DFT results

unsupported 8-cation-layer HfO2 (-101) slab cleaved from the monoclinic P21/c phase, adsorbate density 3 H2O/35 Å² on each face by one-shot HSE06 on r2SCAN+rVV10 orbitals and geometries (remark: not checked against measurements; sensitive to the arrangement of H) => change in ionisation energy from the bare film (from the bulk band edge, mean of both faces) -0.69 eV
a free-standing (112) film of 6 cation layers cut from anatase (I41/amd) TiO2, with 3 HF taken up on each face per 29 Å² cell by one-shot HSE06 on r2SCAN+rVV10 orbitals and geometries (remark: not checked against measurements; some molecules are loosely bound and turn easily; sensitive to the arrangement of H) => change in ionisation energy from the bare film (from the bulk band edge, mean of both faces) -0.08 eV
slab model of the orthorhombic Pca21 ZrO2 (111) surface (free-standing, 5 cation layers), bulk P along [001], H2O surface density of 2 per 46 Å² on each of the two faces by one-shot HSE06 on r2SCAN+rVV10 orbitals and geometries (remark: not checked against measurements; it may have no barrier to the lower form; sensitive to the arrangement of H; only metastable) => change in ionisation energy from the bare film (from the bulk band edge, mean of both faces) -0.28 eV
free-standing (110) film of 10 cation layers cut from zinc blende (F-43m) AlN, indices based on a 4.4 × 4.4 × 4.4 Å unit cell, 2×2 supercell, coverage of 5 H2O per 54 Å² on each side by one-shot HSE06 on r2SCAN+rVV10 orbitals and geometries (remark: not checked against measurements; sensitive to the arrangement of H) => change in ionisation energy from the bare film (from the bulk band edge, mean of both faces) 0.20 eV